DFT results

a mean-field microkinetic model on r²SCAN+rVV10//rev-vdW-DF2 (worse than guessing on published processes) predicts that AB-type thermal ALD of Ru on Ru(10-15) (A = Ru(Et)(Cp)(CO)2, B = O3) (doses: 10 Pa for 2 s then 100 Pa for 10 s, with 5 s purges) (remark: this model missed its lab check; every site acts as a step edge in the model; the precursor already loosens a ligand as it lands; the model has no sink for the precursor's carbon, so any that stays limits growth; saturation is unsure, as dense layers rebuild the surface; self-limited growth) has a net Ru GPC at 200 °C of 3.0 atoms/nm², a net Ru GPC at 300 °C of 2.7 atoms/nm² and a net Ru GPC at 400 °C of 3.4 atoms/nm².